Simulation summary

r2SCAN+rVV10//rev-vdW-DF2 predicts that the reaction HfH(cyclo[CCHCHCHCH])(Cp)* → Hf(cyclo[CCHCHCHCH])(Cp)* + H* on Hf/N-terminated HfN(100) (remark: the same calculation in rev-vdW-DF2 missed its lab check) has an activation barrier from the adsorbed reactant of 1.23 eV.

optB88-vdW//rev-vdW-DF2 gives the elementary step SiH<sub>3</sub>Cl* → SiH<sub>3</sub>* + Cl* on tetragonal WSi<sub>2</sub>(112) (Si termination) with N(CH<sub>3</sub>)<sub>2</sub> pre-adsorbed at 4.0 per nm² (in-plane cell area 1.24 nm²) (remark: the same calculation in rev-vdW-DF2 missed its lab check on clean surfaces' barriers; the barrier may be too high, as the path starts above the reactants' lowest state) an activation barrier from the adsorbed reactant of 1.54 eV, a reverse activation barrier from the separately adsorbed products of 2.34 eV, an energy of the transition state relative to the gas-phase reactant of 1.13 eV and an energy of the transition state less that on the clean surface, both relative to the gas of 1.18 eV.

optB88-vdW//rev-vdW-DF2 gives the reaction Ni(iPr-amd)2* → Ni(CH3CH(CH3)NC(CH3)NC(CH3)CH3)(iPr-amd)* + H* on Al/Ni-terminated NiAl(110) precovered with 21.9 Ni per nm² (1.64 nm² cell, iPr-amd: N,N'-diisopropylacetamidinate) (remark: the same calculation in rev-vdW-DF2 missed its lab check on clean surfaces' barriers; the program warned about an electronic state) an activation barrier from the adsorbed reactant of 1.22 eV and an energy of the transition state relative to the gas-phase reactant of -3.59 eV.

RPBE//rev-vdW-DF2 gives the reaction OH* → H* + O* on Si/Ti-terminated C54-TiSi2(131) (axes a < b < c) (remark: the surface itself rearranges) an activation barrier from the adsorbed reactant of 1.06 eV.

r2SCAN+rVV10//rev-vdW-DF2 predicts that N<sub>2</sub>H<sub>4</sub>* → NH<sub>2</sub>NH* + H* on Ru(10-15) at a DMBD precoverage of 1.2 nm⁻² (1.69 nm² cell, dmbd: 2,3-dimethylbutadiene) (remark: the same calculation in rev-vdW-DF2 missed its lab check on clean surfaces' barriers) has an activation barrier from the adsorbed reactant of 0.68 eV and a reverse activation barrier from the separately adsorbed products of 1.29 eV.

RPBE//rev-vdW-DF2 gives the reaction CCHCHCC* → CHCC* + CHC* on Cu(111) an activation barrier from the adsorbed reactant of 2.21 eV.

RPBE//rev-vdW-DF2 predicts that the reaction SiH2Cl* → SiHCl* + H* on Si/Ti-terminated Ti5Si3(0001) (remark: the program warned about an electronic state) has an activation barrier from the adsorbed reactant of 0.51 eV.

rev-vdW-DF2 gives SiH<sub>2</sub>Cl<sub>2</sub>(ads) → SiH<sub>2</sub>Cl(ads) + Cl(ads) on CoSi<sub>2</sub>(110) with mixed Co/Si termination (remark: this method missed its lab check; it probably has a faster way to split) an activation barrier from the adsorbed reactant of 0.43 eV and an energy of the transition state relative to the gas-phase reactant of 0.00 eV.

RPBE//rev-vdW-DF2 predicts that the reaction COOH* → CO2* + H* on Al-terminated D023-ZrAl3(110) has an activation barrier from the adsorbed reactant of 1.39 eV.

r2SCAN+rVV10//rev-vdW-DF2 gives CF<sub>2</sub>CCHCCF* → CCCHCCF<sub>2</sub>* + F* on Al/Cu-terminated θ-CuAl<sub>2</sub>(101) (remark: the same calculation in rev-vdW-DF2 missed its lab check; the surface itself rearranges) an activation barrier from the adsorbed reactant of 0.50 eV and an energy of the transition state relative to the gas-phase reactant of -3.66 eV.

optB88-vdW//rev-vdW-DF2 gives the reaction SiOCH3* → CH3O* + Si* on Si-terminated ZrSi2(021) (axes c < a < b) (remark: the same calculation in rev-vdW-DF2 missed its lab check) an activation barrier from the adsorbed reactant of 0.98 eV.

rev-vdW-DF2 predicts that the reaction TaH3(NH3)Cp2* → TaH2(NH3)Cp2* + H* on N-terminated ε-TaN(10-11) (remark: this method missed its lab check; an adsorbate's ring lies on the surface, and has nearly left its metal; a lower path, on which other bonds change too, may exist) has an activation barrier from the adsorbed reactant of 0.42 eV.

RPBE//rev-vdW-DF2 gives the reaction CoCp(CO)2* → CoCp(CO)* + CO* on Co/Si-terminated CoSi(100) precovered with 14.1 Si per nm² (in-plane cell area 1.56 nm²) (remark: the surface itself rearranges; only an estimate, as no saddle converged; the reactant is unbound in this method, so this means little) an activation barrier from the adsorbed reactant of 0.17 eV.

RPBE//rev-vdW-DF2 predicts that the elementary step SiH<sub>2</sub>Br<sub>2</sub>* + * → SiH<sub>2</sub>Br* + Br* on Mo<sub>5</sub>Si<sub>3</sub>(110) with Si termination (remark: it probably has a faster way to split) has an activation barrier from the adsorbed reactant of 0.70 eV and an energy of the transition state relative to the gas-phase reactant of 0.22 eV.

r2SCAN+rVV10//rev-vdW-DF2 gives the reaction MoH2Cp2* → MoH2(cyclo[CCHCHCHCH])(Cp)* + H* on Si-terminated tetragonal MoSi2(112) precovered with 4.8 CH3 per nm² (in-plane cell area 1.65 nm²) (remark: the same calculation in rev-vdW-DF2 missed its lab check on clean surfaces' barriers) an activation barrier from the adsorbed reactant of 1.60 eV and an energy of the transition state relative to the gas-phase reactant of 1.10 eV.

r2SCAN+rVV10//rev-vdW-DF2 gives the reaction AlH2(dmap)* → AlH2* + dmap* on Al/Cu-terminated η2-CuAl(001) (axes b < c < a) (dmap: 1-dimethylamino-2-propoxide) (remark: the same calculation in rev-vdW-DF2 missed its lab check) an activation barrier from the adsorbed reactant of 2.10 eV and an energy of the transition state relative to the gas-phase reactant of -0.93 eV.